DFT results

Task: estimate the LDA result for the (10-10) facet of SmTe (samarium monotelluride) (P6_3/mmc) (3.8 Å film).
Answer: density of states within about 0.2 eV of the Fermi level 5.477 states/eV per atom, spin polarisation near the Fermi level 99.07 % and largest spin moment on one atom 5.621 μB

Q: What does r2SCAN give for CoAuIn4 intermetallic (R-3m)?
A: The density of states within about 0.2 eV of the Fermi level is 0.579 states/eV per atom.